{"compound": "polar orthorhombic ZrO₂ with Ge substituting for 6.25% of the cations", "system": "(001) layer strained biaxially by +2%, random alloy modelled by a single Zr₃₀Ge₂O₆₄ SQS, no domain walls, long axis as 1 and polarization direction as 3, fluorite taken as the nonpolar reference", "method": "r²SCAN+rVV10", "remark": "not checked against measurements", "d33,f (clamped film, out-of-plane) [pm/V]": -6.88}